DFT results

With PBE, we obtain for Au$_2$O$_3$(010) (Fdd2) (9.6 Å film) (remark: doubtful: it includes the strain energy of another functional's geometry) an E$_{surf}$ of 1.2 J m-2.
Calculations on a neutral Ge-on-Si antisite defect (GeSi) in ordered RuGe$_{0.75}$Si$_{0.25}$ (R3) (32-atom cell, from the pure elements) with PBEsol yield an E$_{form}$ of 0.7 eV.
Calculations on a Pb-for-Na substitution (PbNa) in NaSrIn$_3$P$_4$ (P$\bar{4}$3m) (1 in 4) with PBE yield a substitution energy of 2.2 eV.
Calculations on a neutral vacancy on the C sublattice (VC) (4-fold site) in Si$_3$CGe$_2$ (P3m1) (36-atom cell, from the pure elements) with AM05 (remark: doubtful: it includes the strain energy of another functional's geometry) yield an E$_{form}$ of -2.1 eV.
With WC, we obtain for HgZrS3 (R-3c) a theoretical smallest direct gap of 1.049 eV.
Calculations on MgLuYAl(110) (F$\bar{4}$3m) (5.1 Å film) with PBEsol yield an electron work function of 3.7 eV.
With PBEsol, we obtain for a neutral vacancy on the Cl sublattice (VCl) (site 2 of 2) in ordered KCl$_{0.8}$I$_{0.2}$ (C2/m) (30-atom cell) (remark: doubtful) a total magnetization of the cell of 1.001 μ_B.
With LDA, we obtain for Cs$_2$H$_6$SnO$_6$ (R$\bar{3}$) a volume of 12 Å³ per atom.
With PBE, we obtain for W5Ge2Si8 (C2/m) a heat of formation of -0.2 eV atom⁻¹.
With PBE, we obtain for a neutral H interstitial in C49 HfSi2 (Cmcm) (30-atom cell, Hf-rich) (remark: doubtful: it includes the strain energy of another functional's geometry) an E$_{form}$ of 1.2 eV.
Calculations on a Bi-for-Si substitution (BiSi) (site 4 of 4) in Ti$_3$IrSi$_4$ (Pm) (6.25% Bi) with r2SCAN+D3(BJ)-ATM yield a DOS within ~0.4 eV of E$_F$ of 0.523 states/eV per atom.
With WC, we obtain for cubic CdSe(110) (F$\bar{4}$3m) (6.6 Å film) (remark: doubtful: it includes the strain energy of another functional's geometry) an E$_{surf}$ of 0.4 J m-2.
Calculations on a 2D slab of WRe$_2$S$_6$ with PBEsol (remark: doubtful: differences from other cells or methods may come from unequal k-meshes, smearings or other settings) yield an electron work function of 4.1 eV.
Calculations on LaRhGe$_3$(100) (I4mm) (8.8 Å film) with vdW-DF-C09 (remark: doubtful: it includes the strain energy of another functional's geometry) yield an E$_{surf}$ of 1.3 J m-2.
With LDA, we obtain for the (001) surface of beta-RuP4 (P-1) (11.7 Å film) (remark: doubtful: it includes the strain energy of another functional's geometry) an E$_{surf}$ of 1.9 J m-2.
With PBEsol, we obtain for η-AuSn$_4$(001) (Ccce) (13.0 Å film) an E$_{surf}$ of 0.6 J m-2.
With PBE, we obtain for the (11-20) surface of Hg2PBr (R3m) (4.3 Å film) an E$_{surf}$ of 0.0 J m-2.
With PBE+D3(BJ), we obtain for a sheet of beta-GaSe (P63/mmc) (2 layers) an E$_{vac}$ − E$_{CBM}$ of 4.0 eV. Experiment gives GaSe (phase not stated) an electron affinity of 3.35 eV.
Calculations on ordered Ga$_{0.75}$Al$_{0.25}$As$_{0.75}$Sb$_{0.25}$ (Cm) with vdW-DF yield a theoretical smallest direct gap of 0.499 eV.
Calculations on a neutral vacancy on the Mo sublattice (VMo) in MoRu (P$\bar{6}$m2) (under +1.6% of biaxial strain in the (0001) plane, 36-atom cell, Mo-rich) with PBEsol yield an E$_{form}$ of 2.8 eV.
With PET-OMAD-S (machine-learned potential), we obtain for the (110) surface of TiSnS4 (Imma) (5.0 Å film) an E$_{surf}$ of 0.3 J m-2.
With PBE+D3(BJ), we obtain for a neutral vacancy on the Mo sublattice (VMo) (next to 4 S and 2 Se) in ordered W$_{0.25}$Mo$_{0.75}$S$_{1.25}$Se$_{0.75}$ (Pm) (24-atom cell) a mean radial displacement of the defect's first coordination shell (positive outward) of 0.007 angstrom and a maximum displacement of a host atom from its unrelaxed position of 0.401 angstrom.
With PBEsol, we obtain for a F-for-N substitution (FN) in Re$_2$N (P6$_3$/mmc) (1 in 8) a DOS within ~0.4 eV of E$_F$ of 0.389 states/eV per atom.
Calculations on LaZnO$_2$ (P4/mmm) with PBE yield a volume of 14 Å³ per atom.